Crystal & Space group & Case & Theory & Remark & Result \\
\hline
Nb$_{4}$RhTi$_{4}$(1 0 0) slab & I4/mmm & film thickness 9.6 Å & r2SCAN+D3(BJ) & - & density of states within about 0.2 eV of the Fermi level 1.089 states/eV per atom \\
NiPd$_{5}$(1 0 1) slab & P4/mmm & film thickness 7.9 Å & HSE06 hybrid DFT & - & density of states within about 0.2 eV of the Fermi level 0.394 states/eV per atom; spin polarisation near the Fermi level -48.82 %; largest spin moment on one atom 1.485 μB \\
TiPSe & - & (001) film, about 12 Å thick (on the ordered crystal's own axes), with S for the outermost Se & SOGGA & - & density of states within about 0.2 eV of the Fermi level 0.461 states/eV per atom \\
Al$_{5}$MgSc$_{4}$(1 0 1) slab & P4/mmm & film thickness 6.2 Å & HSE06 hybrid DFT & - & density of states within about 0.2 eV of the Fermi level 0.561 states/eV per atom \\
CaGe$_{2}$NiRu(1 0 0) slab & I-4m2 & film thickness 4.0 Å & r2SCAN+rVV10 & - & density of states within about 0.2 eV of the Fermi level 0.647 states/eV per atom \\
Al$_{5}$NiRh$_{6}$(0 1 0) slab & Cmmm & film thickness 6.3 Å & HISS & - & density of states within about 0.2 eV of the Fermi level 0.218 states/eV per atom; spin polarisation near the Fermi level 15.00 %; largest spin moment on one atom 1.345 μB \\
Cd$_{2}$Sr(1 1 0) slab & Imma & film thickness 6.4 Å & GGA-PBEsol & - & density of states within about 0.2 eV of the Fermi level 0.704 states/eV per atom \\
CaAg2Zn2 & I4/mmm & (100) surface, 4.1 Å film & r2SCAN meta-GGA & doubtful & density of states within about 0.2 eV of the Fermi level 0.370 states/eV per atom \\